First-principles data

With TM, we obtain for trigonal Pt2 S2 Se4 V1 (space group #164) (no spin) (remark: doubtful: it includes the strain energy of another functional's geometry) a ΔE with respect to the FM-initialized state of 304.8 meV per V atom.

Calculations on monoclinic hafnium zirconium vanadium telluride HfZrVTe6 (space group #8) (spins alternating (001) planes) with r2SCAN+D3(BJ) (remark: doubtful) yield a ΔE with respect to the FM-initialized state of -20.60 meV per V atom.